Computed values

According to r²SCAN, BaAgSO in #47 (remark: doubtful: the cell and its end members may not have kept one structure) has an energy of mixing from BaAgO2 and BaAgS2 in the P4/mmm structure of 194.5 meV/atom.
At the HSEsol level, Ba2Ag2S3O in Fmmm (remark: doubtful: the cell and its end members may not have kept one structure) shows an energy of mixing from BaAgO2 and BaAgS2 in the P4/mmm structure of 95.43 meV/atom.